DFT results

Crystal & Case & Theory & Remark & Result \\
\hline
gaseous ZrCl4(SMe2) & name: tetrachloro(dimethyl sulfide)zirconium & ωB97M-V//ωB97X-D3(BJ) & not checked against measurements & vertical ionization energy 10.00 eV; adiabatic ionization energy (the cation is in loosely held pieces) 8.97 eV; vertical electron affinity 0.99 eV; adiabatic electron affinity 1.46 eV; anion vertical detachment energy 1.79 eV \\
gaseous Mg(tBu)Cl & name: (tert-butyl)chloromagnesium & r2SCAN-D4//ωB97X-D3(BJ) & not checked against measurements & vertical ionization energy 8.10 eV; adiabatic ionization energy 7.33 eV; vertical electron affinity 0.19 eV; adiabatic electron affinity 0.86 eV; anion vertical detachment energy 1.35 eV \\
gaseous Rh(PF3)3 & name: tris(trifluorophosphine)rhodium & r2SCAN-D4//ωB97X-D3(BJ) & not checked against measurements & vertical ionization energy 8.23 eV; adiabatic ionization energy 7.38 eV; vertical electron affinity 2.17 eV; adiabatic electron affinity 3.19 eV; anion vertical detachment energy 4.07 eV \\
gaseous PtMe(cod) & name: (1,5-cyclooctadiene)(methyl)platinum & r2SCAN-D4//ωB97X-D3(BJ) & not checked against measurements & vertical ionization energy 6.27 eV; adiabatic ionization energy 5.92 eV; vertical electron affinity 0.44 eV; adiabatic electron affinity (the anion is rearranged) 1.10 eV; anion vertical detachment energy (the anion is rearranged) 2.05 eV \\